DFT results

LDA run on YScInN3 [P3m1] finished: electron effective mass = 0.46 m_e
r²SCAN+D3(BJ) run on Na2RhO2F [P-3m1] finished: electron effective mass = 1.40 m_e
HISS+SOC run on CdHg2Zn2Se5 [R3m] finished: electron effective mass = 0.09 m_e
HSEsol run on Sr2LaFeO6 [Fm-3m, no. 225] (remark: not the ground state) finished: electron effective mass = 0.97 m_e
TASK run on CaPtWO6 [P312, no. 149] (remark: doubtful) finished: electron effective mass = 3.26 m_e
HSE06+D3(BJ) run on ZrTiSnS6 [Cm] finished: electron effective mass = 0.57 m_e
GGA-PBEsol run on InBiSb2O6 [Pc, no. 7] finished: electron effective mass = 0.52 m_e
LDA run on LiZrPtGa [F-43m, no. 216] finished: electron effective mass = 1.93 m_e
r²SCAN+D3(BJ) run on InSbSTe2 [C2/m] finished: electron effective mass = 0.26 m_e
PBEsol+U run on CsRbAg2BrCl3 [Cm, no. 8] finished: electron effective mass = 0.39 m_e
r²SCAN+D4 run on Sr5MgSe6 [C2/m] (remark: doubtful) finished: electron effective mass = 0.41 m_e
GGA-PBEsol run on Na2CdSnS3Se [Cm, no. 8] finished: electron effective mass = 0.22 m_e
TASK run on Ga2AlAs3 [C222, no. 21] finished: electron effective mass = 0.17 m_e
GGA-PBEsol run on SrCdF4 [I41/a, no. 88] finished: electron effective mass = 0.52 m_e
TASK run on YAgOTe [R-3m] finished: electron effective mass = 0.41 m_e
WC run on SrCa2NSb [P4/mmm, no. 123] (remark: doubtful: the gap is so narrow that the bands may be inverted) finished: electron effective mass = 0.13 m_e
HSE06 run on Cd3Zn4O7 [R3m] finished: electron effective mass = 0.21 m_e
r²SCAN run on BaCa4Bi2O2 [Pmm2, no. 25] finished: electron effective mass = 0.18 m_e
PBEsol+D3(BJ) run on BeCu2SnSe3S [P1, no. 1] (remark: doubtful: the gap is so narrow that the bands may be inverted) finished: electron effective mass = 0.06 m_e
r²SCAN run on In2SnTe4S [P1, no. 1] (remark: doubtful: it relaxed to a cell whose proportions differ from the given one's by over 8%) finished: electron effective mass = 0.26 m_e
rMS-RPBEl run on LaAgOSe [P4/nmm, no. 129] finished: electron effective mass = 0.27 m_e
HLE16 run on HgZn4STe4 [I-4, no. 82] finished: electron effective mass = 0.15 m_e
GGA-PBEsol run on Cs4Sr4AsPBi2 [I4mm, no. 107] finished: electron effective mass = 0.18 m_e
GGA-PBEsol run on SrCdO2 [R-3m, no. 166] finished: electron effective mass = 0.26 m_e
GGA-PBEsol run on Ba4SbBiO [I4mm] finished: electron effective mass = 0.16 m_e
GGA-PBEsol run on NaLa2TaO6 [R3, no. 146] (remark: doubtful) finished: electron effective mass = 2.76 m_e
TM run on K2MgSnS4 [I-42m] finished: electron effective mass = 0.42 m_e
GGA-PBEsol run on IrAlS [Pmn21, no. 31] finished: electron effective mass = 0.61 m_e
SCAN+rVV10 run on Ga3InS6 [R3] finished: electron effective mass = 0.10 m_e
mTASK run on CaMn2O8 [P-3m1] finished: electron effective mass = 2.26 m_e
rVV10 run on PN2Br5 [P1, no. 1] finished: electron effective mass = 1.14 m_e
r²SCAN+D3(BJ) run on NbOIBr2 [C2, no. 5] (remark: doubtful: two programs disagree under rVV10) finished: electron effective mass = 3.84 m_e